| Formula | Theory | net energy change on hopping [eV] |
|---|---|---|
| Si atom jump along Si(0)–Si(2+)–O (entry 47, d(Si–Si) = 2.36 Å, θ(Si–O–Si) = 147°) in Si(001)/SiO2 interface model A | r2SCAN (VASP, relaxed, arrangements: 3) | -1.42 |
| H jump between two O neighbors of Si⁴⁺ at a thick (001) Si/SiO2 interface (structure D, charge state +1, around site 16, Si-O-Si = 131° and 139°) | r2SCAN (CP2K, relaxed, arrangements: 3) | 0.450 |
| boron migrating along the Si(0)-Si(III)-O linkage at the interface between (001) silicon and SiO2 (model A, entry 5, 2.33 Å Si-Si bond, 131° Si-O-Si angle, total charge +1) | HSE06 hybrid DFT | -0.06 |
| S hopping along Si¹⁺-O-Si²⁺ at a Si(001)/SiO2 interface, model A (across 13: Si-O-Si 141°) | HSE06 (CP2K, on relaxed structures) | 0.350 |